Computed values

Within DFT (r2SCAN), Ag<sub>3</sub>Pd<sub>2</sub>Sr<sub>4</sub> [C2/m, No. 12] is found to have a nearest neighbours (Pd–Ag) of 2.80 Å and a nearest neighbours (Sr–Pd) of 3.00 Å.
YMgZn11 [C2/m] was studied in DFT (r2SCAN), where its nearest neighbours (Zn–Zn) equals 2.54 Å, its nearest neighbours (Mg–Zn) equals 2.63 Å and its nearest neighbours (Y–Zn) equals 3.13 Å.
C<sub>22</sub>H<sub>14</sub>O<sub>3</sub> [P-1, No. 2] was studied in r2SCAN+rVV10, where its nearest neighbours (C–H) equals 1.08 Å, its nearest neighbours (C–O) equals 1.22 Å and its nearest neighbours (C–C) equals 1.36 Å.
Ga<sub>2</sub>In<sub>2</sub>Pd<sub>7</sub> [P-1, No. 2] was studied in DFT (r2SCAN), where its nearest neighbours (Pd–Ga) equals 2.50 Å and its nearest neighbours (Pd–In) equals 2.65 Å.
CuPd<sub>6</sub>Co [P4/mmm, No. 123] was studied in DFT (r2SCAN), where its nearest neighbours (Co–Pd) equals 2.71 Å, its nearest neighbours (Pd–Cu) equals 2.71 Å and its nearest neighbours (Pd–Pd) equals 2.71 Å.
Within DFT (r2SCAN), ZrCu2TeSeS [C2/m] is found to have a nearest neighbours (Cu–S) of 2.29 Å, a nearest neighbours (Cu–Se) of 2.46 Å, a nearest neighbours (Zr–S) of 2.53 Å and a nearest neighbours (Cu–Te) of 2.55 Å.
AgHgSe [C2/m] was studied in r2SCAN+rVV10, where its nearest neighbours (Ag–Se) equals 2.52 Å and its nearest neighbours (Hg–Se) equals 2.56 Å.
Within DFT (r2SCAN), V<sub>5</sub>TaC<sub>6</sub> [C2/m, No. 12] is found to have a nearest neighbours (V–C) of 2.05 Å and a nearest neighbours (Ta–C) of 2.15 Å.
RhMnCrSi [F-43m, No. 216] was studied in DFT (r2SCAN), where its nearest neighbours (Cr–Mn) equals 2.55 Å, its nearest neighbours (Cr–Si) equals 2.55 Å and its nearest neighbours (Mn–Rh) equals 2.55 Å.
Within DFT (r2SCAN), AgAsO3 [C2/m] is found to have a nearest neighbours (As–O) of 1.83 Å and a nearest neighbours (Ag–O) of 2.31 Å.
NpCs<sub>2</sub>Se<sub>4</sub> [I4/mmm, No. 139] was studied in r2SCAN+rVV10, where its nearest neighbours (Np–Se) equals 2.61 Å and its nearest neighbours (Cs–Se) equals 3.65 Å.
Within DFT (r2SCAN), SnGa<sub>3</sub>Rh<sub>4</sub>Ca<sub>2</sub> [P-4m2, No. 115] is found to have a nearest neighbours (Rh–Ga) of 2.46 Å, a nearest neighbours (Rh–Sn) of 2.57 Å and a nearest neighbours (Ca–Rh) of 3.16 Å.
ZrAlCuS<sub>4</sub> [Imma, No. 74] was studied in DFT (r2SCAN), where its nearest neighbours (Cu–S) equals 2.29 Å, its nearest neighbours (Al–S) equals 2.43 Å and its nearest neighbours (Zr–S) equals 2.55 Å.
Sr2Ag [I4/mcm] was studied in DFT (r2SCAN), where its nearest neighbours (Sr–Ag) equals 3.43 Å.
Within DFT (r2SCAN), CuPd<sub>2</sub>Ni [P4/mmm, No. 123] is found to have a nearest neighbours (Ni–Pd) of 2.59 Å and a nearest neighbours (Pd–Cu) of 2.62 Å.
Within r2SCAN+U, MgMn<sub>5</sub>TiP<sub>6</sub>O<sub>24</sub> [P1, No. 1] is found to have a nearest neighbours (P–O) of 1.49 Å, a nearest neighbours (Ti–O) of 1.86 Å, a nearest neighbours (Mn–O) of 1.87 Å and a nearest neighbours (Mg–O) of 2.02 Å.
BiBa<sub>3</sub>As [Cmmm, No. 65] was studied in r2SCAN+rVV10, where its nearest neighbours (Ba–As) equals 3.21 Å and its nearest neighbours (Ba–Bi) equals 3.48 Å.
Within DFT (r2SCAN), WPaPbO<sub>6</sub> [P-31c, No. 163] is found to have a nearest neighbours (W–O) of 1.97 Å, a nearest neighbours (Pa–O) of 2.19 Å and a nearest neighbours (Pb–O) of 2.58 Å.
Within DFT (r2SCAN), Cs2AgF3 [C2/c] is found to have a nearest neighbours (Ag–F) of 2.15 Å and a nearest neighbours (Cs–F) of 2.91 Å.
C<sub>14</sub>H<sub>14</sub>N<sub>12</sub>O<sub>6</sub>Zn [P-1, No. 2] was studied in r2SCAN+rVV10, where its nearest neighbours (O–H) equals 0.98 Å, its nearest neighbours (C–H) equals 1.08 Å, its nearest neighbours (C–O) equals 1.25 Å, its nearest neighbours (N–N) equals 1.30 Å, its nearest neighbours (C–N) equals 1.33 Å and its nearest neighbours (Zn–O) equals 2.07 Å.
Pt8ZnAl2 [C2/m] was studied in DFT (r2SCAN), where its nearest neighbours (Pt–Al) equals 2.53 Å and its nearest neighbours (Pt–Zn) equals 2.57 Å.
Pt<sub>2</sub>Ba<sub>4</sub>I [R-3m, No. 166] was studied in r2SCAN+rVV10, where its nearest neighbours (Ba–Pt) equals 3.12 Å and its nearest neighbours (Ba–I) equals 3.66 Å.
SnUIn<sub>2</sub>Te<sub>4</sub> [P2/m, No. 10] was studied in r2SCAN+rVV10, where its nearest neighbours (U–Te) equals 3.11 Å, its nearest neighbours (Sn–Te) equals 3.19 Å and its nearest neighbours (In–Te) equals 3.24 Å.
Within DFT (r2SCAN), PaCoPb<sub>2</sub>S<sub>5</sub> [Cmc2<sub>1</sub>, No. 36] is found to have a nearest neighbours (Co–S) of 2.31 Å, a nearest neighbours (Pa–S) of 2.61 Å and a nearest neighbours (Pb–S) of 2.79 Å.
Sn<sub>2</sub>AlHf<sub>5</sub> [I4/mcm, No. 140] was studied in DFT (r2SCAN), where its nearest neighbours (Al–Al) equals 2.76 Å, its nearest neighbours (Hf–Hf) equals 2.76 Å, its nearest neighbours (Hf–Al) equals 2.88 Å and its nearest neighbours (Hf–Sn) equals 2.92 Å.
PuPaAc<sub>2</sub>N<sub>6</sub> [P2<sub>1</sub>/c, No. 14] was studied in DFT (r2SCAN), where its nearest neighbours (Pu–N) equals 2.07 Å, its nearest neighbours (Pa–N) equals 2.24 Å and its nearest neighbours (Ac–N) equals 2.64 Å.
Within DFT (r2SCAN), Mo<sub>2</sub>Sc [Fd-3m, No. 227] is found to have a nearest neighbours (Mo–Mo) of 2.68 Å and a nearest neighbours (Sc–Mo) of 3.14 Å.
Within DFT (r2SCAN), PuFr<sub>2</sub>F<sub>6</sub> [P-3m1, No. 164] is found to have a nearest neighbours (Pu–F) of 2.16 Å and a nearest neighbours (Fr–F) of 3.14 Å.
Within DFT (r2SCAN), PuCeO<sub>5</sub> [C2/c, No. 15] is found to have a nearest neighbours (Pu–O) of 1.86 Å and a nearest neighbours (Ce–O) of 2.15 Å.
Within DFT (r2SCAN), Ta<sub>2</sub>Sn<sub>2</sub>Pb<sub>4</sub>O<sub>13</sub> [Imm2, No. 44] is found to have a nearest neighbours (Ta–O) of 1.94 Å, a nearest neighbours (Sn–O) of 2.03 Å and a nearest neighbours (Pb–O) of 2.29 Å.
Within DFT (r2SCAN), Cr<sub>5</sub>Se<sub>8</sub> [P-3m1, No. 164] is found to have a nearest neighbours (Cr–Se) of 2.49 Å.
Within r2SCAN+rVV10, CaTlGeCl<sub>5</sub> [C2/c, No. 15] is found to have a nearest neighbours (Ge–Cl) of 2.39 Å, a nearest neighbours (Ca–Cl) of 2.71 Å and a nearest neighbours (Tl–Cl) of 3.09 Å.